HfSiC2 [R3m], (11-20) surface plane, thickness t = 9.9 Å / DFT-PBE / theoretical smallest valence-to-conduction band gap at the same k-point 0.906 eV
HfTiO4 [Pmc21] / PBE0 / theoretical largest spacing between adjacent energy levels near the Fermi level 5.129 eV / theoretical energy gap between occupied and unoccupied states 5.129 eV; vs measured: HfTiO4 (orthorhombic, Pbcn): optical gap 3.42 eV (film, annealed, indirect allowed transition, XPS Hf:Ti 0.38:0.62, optical absorption)
Nb [Im-3m], neutral lattice vacancy, 32-atom host supercell / DFT-PBE / average nearest-neighbor outward relaxation at the defect site -0.143 angstrom / largest displacement magnitude among host-lattice atoms 0.143 angstrom
Sn2GeSe6 [C2/m], neutral Se vacancy (next to 2 Ge and 1 Sn), 27-atom supercell, elemental reference states / PET-MAD-S 1.6+D3(BJ) (machine-learned potential) / formation energy E_f 0.81 eV
Cu3In2AlO6 [C2/m] / r2SCAN+rVV10 (remark: doubtful) / harmonic average of the effective mass of holes over crystal directions 2.777 mₑ
RuPtGeSi [P21], neutral Ru vacancy, 32-atom host supercell / LAK / theoretical energy gap between occupied and unoccupied states 0.000 eV
1T-TiSe2 [P-3m1], sheet, 3 layers / vdW-DF / near-Fermi-level density of states (DOS, window half-width ≈ 0.2 eV) 0.258 states/eV per atom
bromellite (BeO), (10-10) surface plane, thickness t = 7.0 Å / DFT-PBEsol / theoretical energy band gap 5.66 eV; vs measured: bulk BeO (P63mc): band gap 10.6 eV